{"compound": "amorphous SiO2 with 4.1 OH/nm²", "system": "reaction [C4H12NSi]* + RuCpEt(CO)2 → [C4H12NSi]Ru(C5H5)Et(CO)* + CO (RuCpEt(CO)2 = dicarbonyl(cyclopentadienyl)(ethyl)ruthenium) at a full inhibitor layer of bis(dimethylamino)dimethylsilane (bound by SiMe2(NMe2)2 + H* → SiC4H12N* + C2H7N; 2.1 per nm²), less one molecule per cell,, 10 Pa gas pressure, 1.45 nm² cell", "method": "transition-state theory on r²SCAN+rVV10", "remark": "not checked against measurements; an unconfirmed saddle; one patch of a glass that a learned potential made; the reference layer relaxed to a lower form; the slab has a lower form; with estimated vibrations", "log10 of the net rate per site in s⁻¹ at 150 °C, for this reaction in the absence of competing ones": -23.3, "log10 of the net rate per site in s⁻¹ at 250 °C, for this reaction in the absence of competing ones": -19.1, "log10 of the net rate per site in s⁻¹ at 350 °C, for this reaction in the absence of competing ones": -16.2}
{"compound": "amorphous HfO2 with 6.7 OH/nm²", "system": "reaction O-H* + Hf(NMe2)4 → O-Hf(NMe2)3* + HNMe2 (Hf(NMe2)4 = tetrakis(dimethylamido)hafnium) at a full inhibitor layer of isopropanol (bound by iPrOH + OH* → C3H7O* + H2O; 5.0 per nm²), less one molecule per cell,, 1.19 nm² surface unit cell", "method": "rev-vdW-DF2//r²SCAN+rVV10", "remark": "not checked against measurements; one patch of a glass that a learned potential made", "transition-state energy referenced to the reactants at infinite separation [eV]": 1.98, "E_TS − E_IS, with the adsorbed state as initial state (IS) [eV]": 2.60, "TS energy on the inhibited surface relative to that on the uninhibited surface, each at its best site [eV]": 3.65, "E(adsorbed products) − E(separated reactants) [eV]": 1.27, "ΔE, separated reactants → separated products [eV]": 1.01}
{"compound": "bare TiN(100) surface", "system": "reaction Ru(EtCp)2 → C14H17Ru* + H* (by C-H scission, on the surface's metal atoms; Ru(EtCp)2 = bis(ethylcyclopentadienyl)ruthenium) at a full inhibitor layer of diethyl disulfide (bound by Et2S2 → 2 C2H5S*; 2.8 per nm²), less one molecule per cell,, 10 Pa gas pressure, 1.78 nm² cell", "method": "transition-state theory on optB88-vdW//r²SCAN+rVV10", "remark": "not checked against measurements; with estimated vibrations", "k_B T² d ln k/dT for the reaction from the adsorbed state at 250 °C [eV]": 1.95, "log10 of the forward rate constant from the adsorbed state (s⁻¹) at 250 °C": -5.3, "decadic logarithm of the reaction probability per incident molecule at 250 °C": -15.2}
{"compound": "Cu (111), bare", "system": "reaction [C4H10O3P]* + HfI4 → I* + [C4H10O3P]HfI3* at a full inhibitor layer of butylphosphonic acid (bound by BuPO3H2 → PC4H10O3* + ½ H2; 5.4 per nm²), less one molecule per cell,, 10 Pa gas pressure, 1.48 nm² cell", "method": "transition-state theory on rev-vdW-DF2//r²SCAN+rVV10", "remark": "not checked against measurements; a lower path may exist; from a constrained structure, not a true saddle; the reference layer relaxed to a lower form; the top may be a constrained point on the way into the layer; with estimated vibrations", "k_B T² d ln k/dT for the reaction from the adsorbed state at 250 °C [eV]": 2.42, "log10 of the forward rate constant from the adsorbed state (s⁻¹) at 250 °C": -10.2, "log10 k_r (reverse reaction, k_r in s⁻¹) at 250 °C": -8.0, "decadic logarithm of the reaction probability per incident molecule at 250 °C": -25.8}
{"compound": "amorphous MoO3, OH coverage 4.1 nm⁻² (native MoOx model)", "system": "MoCl5 adsorbed on a full inhibitor layer of pyridine (bound by pyridine → C5H4N* + H*; 2.0 per nm²), less one molecule per cell,, 1.46 nm² surface unit cell", "method": "optB88-vdW//r²SCAN+rVV10", "remark": "not checked against measurements; its electronic state is in doubt; one patch of a glass that a learned potential made", "energy of molecular adsorption, with negative values meaning bound [eV]": -1.96}
{"compound": "hydroxylated m-ZrO2(-111) surface (4.5 bridging OH/nm²)", "system": "reaction MoCl5 → MoCl4* + Cl* at a full inhibitor layer of butanal (bound by butanal + H* → C4H9O*; 3.0 per nm²), less one molecule per cell,, 10 Pa gas pressure, 1.33 nm² cell", "method": "transition-state theory on HSE06-D3(BJ)//r²SCAN+rVV10", "remark": "not checked against measurements; an unconfirmed saddle; in the adsorbed product the ligand only bridges to the surface; other bonds change too; the true top may be higher; with estimated vibrations", "log10 k_r (reverse reaction, k_r in s⁻¹) at 400 °C": 7.8}
{"compound": "amorphous Al2O3 with 7.2 OH/nm² after ruthenocene reacts as O-H* + RuCp2 → O-Ru(C5H5)* + CpH", "system": "reaction Ru(C5H5)* + H2 → RuH* + CpH, 1.11 nm² surface unit cell", "method": "HSE06-D3(BJ)//r²SCAN+rVV10", "remark": "not checked against measurements; a bond of the adsorbed molecule is much longer than in the gas; a lower path may exist; one patch of a glass that a learned potential made; the slab has a lower form", "E_TS − E_IS, with the adsorbed state as initial state (IS) [eV]": 1.34}
{"compound": "W (110), bare", "system": "reaction Si(OH)(OtBu)3 → Si(OtBu)3* + OH* (Si(OH)(OtBu)3 = tris(tert-butoxy)(hydroxy)silane) at a full inhibitor layer of (dimethylamino)trimethylsilane (bound by SiMe3(NMe2) → SiC5H14N* + ½ H2; 2.0 per nm²), 1.48 nm² surface unit cell", "method": "r²SCAN+rVV10", "remark": "an unconfirmed saddle; its electronic state is in doubt", "r‡(Si–O) for the reacting atoms [Å]": 2.53, "r‡(O–W) for the reacting atoms [Å]": 2.26}